First-principles data

Compound & Case & Method & Remark & Quadrupole coupling constant e²qQ/h of ⁷⁵As [MHz] & Spin density integrated over the atom's Voronoi cell [electrons] \\
\hline
gallium(III) arsenide (GaAs) & vacancy–Si defect pair (v$_\text{Ga}$–Si$_\text{Ga}$), charge 0, spin 1, about C1 symmetry, nucleus: As with 4 Ga at 2.45 to 2.48 Å, 4.02 Å from the atom with the most spin & r2SCAN on HSE06 geometries & the ground state is unsure & 13.1 & 0.046 \\